DFT results

Calculations on ordered Sc₂Se₀.₅S₂.₅ in No. 8 with DFT-r2SCAN yield a formation enthalpy of -2.1 eV per atom.